At the r2SCAN+D4 level, CuTiSbTe2 (P-3m1) shows a states at Fermi level of 0.478 per eV per atom.
At the r²SCAN level, gadolinium ditelluride (No. 57) shows a states at Fermi level of 0.427 per eV per atom.
At the r²SCAN level, ThTi$_{2}$N$_{4}$ (No. 65) shows a states at Fermi level of 0.164 per eV per atom.
According to PBE, chalcopyrite copper indium sulfide (No. 122) has a states at Fermi level of 0.004 per eV per atom.
According to r²SCAN, BaRhO3 (Pm-3m) has a states at Fermi level of 0.67 per eV per atom.
According to r2SCAN+rVV10, Tl$_{2}$HgTe$_{4}$ (No. 122) has a states at Fermi level of 0.022 per eV per atom.
According to r²SCAN, Li$_{3}$EuMoN$_{4}$ (No. 215) has a states at Fermi level of 0.87 per eV per atom.
According to r2SCAN+rVV10, Ta$_{5}$WTe$_{4}$ (No. 12) (no spin) has a states at Fermi level of 0.42 per eV per atom.
According to r²SCAN, MnOs3 (P63/mmc) has a states at Fermi level of 0.57 per eV per atom.
At the r²SCAN level, MnFe2Co (P4/mmm) shows a states at Fermi level of 0.42 per eV per atom.
At the r2SCAN+rVV10 level, KRu3O6 (P-1) shows a states at Fermi level of 0.115 per eV per atom.
At the PBE level, Ti$_{6}$BiSb (No. 115) shows a states at Fermi level of 1.92 per eV per atom.
According to r²SCAN, TaNb2Os4Ir (P2/m) has a states at Fermi level of 0.41 per eV per atom.
At the r2SCAN+rVV10 level, CdZn$_{2}$InTe$_{4}$ (No. 160) shows a states at Fermi level of 0.123 per eV per atom.
According to r²SCAN, GdC4 (C2/m) has a states at Fermi level of 0.27 per eV per atom.
According to r²SCAN, Mn$_{4}$Co$_{4}$N (No. 139) has a states at Fermi level of 0.537 per eV per atom.
According to r²SCAN, full-Heusler Co$_{2}$VSi has a states at Fermi level of 0.668 per eV per atom.
At the r²SCAN level, NiRhO$_{3}$ (No. 148) shows a states at Fermi level of 0.418 per eV per atom.
At the r2SCAN+U level, KMn$_{2}$F$_{6}$ (No. 225) shows a states at Fermi level of 0.112 per eV per atom.